[r²SCAN+rVV10] Fm-3m ScSb(100) on Im-3m W(110): work of separation = 2.70 J/m², shortest distance across = 2.68 Å, contact potential = -0.680 eV
[r²SCAN+rVV10] In (101) (I4/mmm) on a FeNi3 (111) (Pm-3m) substrate: work of separation = 2.56 J/m², shortest distance across = 2.52 Å, contact potential = -1.10 eV
[r²SCAN+rVV10] Co2Si (100) (Pnma) on a PbCl2 (001) (Pnma) substrate (remark: this method failed a lab check: work of separation): work of separation = 1.15 J/m²
[r²SCAN+rVV10] AuZn (110) (Pm-3m) on a TaN (100) (Fm-3m) substrate, fit 2: work of separation = 2.13 J/m², shortest distance across = 2.16 Å, contact potential = 1.68 eV
[r²SCAN+rVV10] WS2 (0001) (P6_3/mmc) on a MgF2 (101) (P4_2/mnm) substrate: work of separation = 0.289 J/m², shortest distance across = 2.99 Å, interface dipole = -0.105 eV
[r²SCAN+rVV10] YOF (0001) (R-3m) on a SrCN2 (11-20) (R-3m) substrate: work of separation = 0.639 J/m², shortest distance across = 2.39 Å, interface dipole = 0.586 eV
[r²SCAN+rVV10] F-43m CdTe(110) on F-43m InP(110): work of separation = 0.500 J/m², shortest distance across = 2.50 Å, interface dipole = -0.0839 eV
[r²SCAN+rVV10] Na2PtO2 (001) (Immm) on a Ge (110) (Fd-3m) substrate: work of separation = 0.502 J/m², shortest distance across = 3.01 Å, interface dipole = -1.83 eV